{"compound": "monoclinic Al₃Er₂Si₂", "space_group": "C2/m, #12", "method": "r2SCAN", "σ_abs/V for a small spherical nanoparticle in water at λ = 400–700 nm [μm²/μm³]": 10, "σ_abs/V for a small spherical nanoparticle in water at λ = 700–1350 nm [μm²/μm³]": 4.2}
{"compound": "Ni8Au", "space_group": "I4/mmm", "method": "r2SCAN", "σ_abs/V for a small spherical nanoparticle in water at λ = 400–700 nm [μm²/μm³]": 16, "σ_abs/V for a small spherical nanoparticle in water at λ = 700–1350 nm [μm²/μm³]": 3.3}
{"compound": "NiRhSn2", "space_group": "Pmc21", "method": "r2SCAN", "σ_abs/V for a small spherical nanoparticle in water at λ = 400–700 nm [μm²/μm³]": 14, "σ_abs/V for a small spherical nanoparticle in water at λ = 700–1350 nm [μm²/μm³]": 4.4}
{"compound": "cubic Al₂Np", "space_group": "Fd3̄m, #227", "method": "r2SCAN", "σ_abs/V for a small spherical nanoparticle in water at λ = 400–700 nm [μm²/μm³]": 13, "σ_abs/V for a small spherical nanoparticle in water at λ = 700–1350 nm [μm²/μm³]": 3.6}
{"compound": "monoclinic Sn₄Zn₄La₃", "space_group": "C2/m, #12", "method": "r2SCAN", "σ_abs/V for a small spherical nanoparticle in water at λ = 400–700 nm [μm²/μm³]": 12, "σ_abs/V for a small spherical nanoparticle in water at λ = 700–1350 nm [μm²/μm³]": 4.4}
{"compound": "Cr2MnFe", "space_group": "F-43m", "method": "r2SCAN", "σ_abs/V for a small spherical nanoparticle in water at λ = 400–700 nm [μm²/μm³]": 7.5, "σ_abs/V for a small spherical nanoparticle in water at λ = 700–1350 nm [μm²/μm³]": 3.5}
{"compound": "Sr2ZnInN", "space_group": "P21/m", "method": "r2SCAN+rVV10", "σ_abs/V for a small spherical nanoparticle in water at λ = 400–700 nm [μm²/μm³]": 28, "σ_abs/V for a small spherical nanoparticle in water at λ = 700–1350 nm [μm²/μm³]": 8.4}
{"compound": "orthorhombic In₂PdSr", "space_group": "Cmcm, #63", "method": "r2SCAN", "σ_abs/V for a small spherical nanoparticle in water at λ = 400–700 nm [μm²/μm³]": 19, "σ_abs/V for a small spherical nanoparticle in water at λ = 700–1350 nm [μm²/μm³]": 6.1}
{"compound": "tetragonal SnAuMg₂La", "space_group": "I4mm, #107", "method": "r2SCAN", "σ_abs/V for a small spherical nanoparticle in water at λ = 400–700 nm [μm²/μm³]": 19, "σ_abs/V for a small spherical nanoparticle in water at λ = 700–1350 nm [μm²/μm³]": 4.5}
{"compound": "tetragonal CuPdTiZr", "space_group": "P4mm, #99", "method": "r2SCAN", "σ_abs/V for a small spherical nanoparticle in water at λ = 400–700 nm [μm²/μm³]": 14, "σ_abs/V for a small spherical nanoparticle in water at λ = 700–1350 nm [μm²/μm³]": 4.3}
{"compound": "Y3Mg3RhCu2", "space_group": "P-62m", "method": "r2SCAN", "σ_abs/V for a small spherical nanoparticle in water at λ = 400–700 nm [μm²/μm³]": 25, "σ_abs/V for a small spherical nanoparticle in water at λ = 700–1350 nm [μm²/μm³]": 6.1}
{"compound": "orthorhombic Ga₄AgIr", "space_group": "Cmmm, #65", "method": "r2SCAN", "σ_abs/V for a small spherical nanoparticle in water at λ = 400–700 nm [μm²/μm³]": 15, "σ_abs/V for a small spherical nanoparticle in water at λ = 700–1350 nm [μm²/μm³]": 5.8}